Calculations on monoclinic Ni3Pd4Co2 [C2/m, no. 12] with PET-OMat-S (machine-learned potential) yield an E_form of 0.0 eV/atom.
Calculations on orthorhombic Al3Ga5NSb7 [Pmm2, no. 25] with LDA yield an E_form of -0.1 eV/atom.
Calculations on SrGeCl6 [Fm-3m] with SCAN yield an E_form of -1.5 eV/atom.
Calculations on orthorhombic Ca2GeO4 [Ama2, no. 40] with PBEsol+D3(BJ) (remark: doubtful: it includes the strain energy of another functional's geometry) yield an E_form of -2.6 eV/atom.
Calculations on tetragonal AlVLa2O6 [P4/mmm, no. 123] with WC (remark: doubtful: it includes the strain energy of another functional's geometry) yield an E_form of -3.2 eV/atom.
Calculations on monoclinic CoNbTa2Zr2 [C2/m, no. 12] with PET-OMat-S (machine-learned potential) yield an E_form of -0.1 eV/atom.
With PET-OMat-S (machine-learned potential), we obtain for orthorhombic Al4NiRu3 [Cmmm, no. 65] an E_form of -0.7 eV/atom.
Calculations on trigonal Ti2ZrBa3O9 [P-3m1, no. 164] with HSE (remark: doubtful: it includes the strain energy of another functional's geometry) yield an E_form of -3.3 eV/atom.
Calculations on monoclinic ordered Pb2Se2.5S0.5 [C2/m, no. 12] with GGA-PBEsol yield an E_form of -0.3 eV/atom.
With HSE, we obtain for Hf2Ti7C6 [P1] (remark: doubtful: it includes the strain energy of another functional's geometry) an E_form of -0.9 eV/atom.
Calculations on Nb4ZrC4 [I4/m] with r²SCAN yield an E_form of -0.8 eV/atom.
Calculations on tetragonal ZnPt2CaSi [P4/nmm, no. 129] with AM05 yield an E_form of -0.9 eV/atom.
With r²SCAN, we obtain for tetragonal BiIn4Au2 [I4mm, no. 107] an E_form of 0.0 eV/atom.
Calculations on monoclinic Ir7CoPd4 [C2, no. 5] with HSE (remark: doubtful: it includes the strain energy of another functional's geometry) yield an E_form of 0.1 eV/atom.
With RPA@r2SCAN, we obtain for tetragonal Ir3P2 [P-4m2, no. 115] an E_form of -0.3 eV/atom.
With GGA-PBEsol, we obtain for rhombohedral GaMn3Hf2 [R-3m, no. 166] an E_form of -0.3 eV/atom.
With r²SCAN, we obtain for orthorhombic InCo2Lu [Pmma, no. 51] an E_form of -0.3 eV/atom.
With SG4, we obtain for orthorhombic ScY2LaP4 [Imma, no. 74] (Imma order with 46% unlike pairs) (remark: doubtful: it includes the strain energy of another functional's geometry) an E_form of -1.5 eV/atom.
With PET-OMat-S (machine-learned potential), we obtain for tetragonal NiAg3 [P4/mmm, no. 123] an E_form of 0.1 eV/atom.
With SCAN+rVV10, we obtain for orthorhombic Al2ZnCu3 [Immm, no. 71] (remark: doubtful: it includes the strain energy of another functional's geometry) an E_form of -0.3 eV/atom.
With SevenNet-l3i5 (machine-learned potential), we obtain for rhombohedral Sc2Bi2BaS7 [R32, no. 155] an E_form of -1.1 eV/atom.
Calculations on tetragonal Ga2AgNaS4 [I-42m, no. 121] with GGA-PBEsol yield an E_form of -0.7 eV/atom.
With PET-OMat-S (machine-learned potential), we obtain for tetragonal CuMgBa6 [I4/mmm, no. 139] an E_form of 0.0 eV/atom.
Calculations on tetragonal CdPbSe2 [P4/mmm, no. 123] with LDA (remark: doubtful: it includes the strain energy of another functional's geometry) yield an E_form of -0.4 eV/atom.
With r²SCAN, we obtain for orthorhombic TaBiCa2O6 [Amm2, no. 38] an E_form of -2.6 eV/atom.
Calculations on Pd4Se [P-421c] with LDA (remark: doubtful: it includes the strain energy of another functional's geometry) yield an E_form of -0.1 eV/atom.
Calculations on trigonal Sn3TiS7Te [P3m1, no. 156] with SOGGA (remark: doubtful: it includes the strain energy of another functional's geometry) yield an E_form of -0.6 eV/atom.
With HSE, we obtain for hexagonal InPtU [P-62m, no. 189] (remark: doubtful: it includes the strain energy of another functional's geometry) an E_form of -1.0 eV/atom.
Calculations on rhombohedral PbSrF6 [R-3, no. 148] with BLYP (remark: doubtful: it includes the strain energy of another functional's geometry) yield an E_form of -2.8 eV/atom.
With WC, we obtain for Zr2GeSiO8 [I-4] (remark: doubtful: it includes the strain energy of another functional's geometry) an E_form of -2.9 eV/atom.
Calculations on monoclinic BiYCs2S4 [P2/m, no. 10] with PET-OMAD-S (machine-learned potential) yield an E_form of -1.4 eV/atom.
Calculations on hexagonal Al2Au3La [P6/mmm, no. 191] with vdW-DF-cx yield an E_form of -0.6 eV/atom.